formula & system & method & remark & Fermi level above the amorphous Si3N4 VBM at which charge states +1 and 0 have equal formation energy [eV] & Fermi level above the amorphous Si3N4 VBM at which charge states 0 and -1 have equal formation energy [eV] \\
\hline
N vacancy near the interface of a SiO2 layer on top of Si3N4 & 3.1 Å from interface 1 in a-Si3N4, coordinated by 3 Si & TASK & one site in one model; the same calculation in HSE06 missed its lab check & 1.39 & 2.31 \\